Calculated properties

Formula; Symmetry; System; Theory; Remark; Total spin moment m_s of the cell [μ_B]; Largest atomic spin magnetic moment [μ_B]
In3AlSe6; Cm; Sn substituting for In (4-fold site), 1 in 12; r2SCAN+D3(BJ); doubtful; 0.372; 0.058